An O atom (bonded to 3 In and 1 Zn; 3.81 Å from the defect) at an O vacancy holding one H (charge -1; as H on metal; the missing O was bonded to 4 In; nearest metals In at 1.9 Å, In at 2.0 Å, In at 2.5 Å, In at 2.7 Å and Ga at 3.6 Å) in amorphous InGaZnO4 of low density (5.53 g/cm³) was studied in r²SCAN (remark: such values missed their lab check; a learned potential made the glass; metals trap two of the electrons, and in HSE06 such forms are almost never as stable as charge +1; includes a lasting rearrangement of the glass), where its ¹⁷O QCC (C_Q) equals 1.05 MHz and its quadrupolar asymmetry parameter ηQ equals 0.46.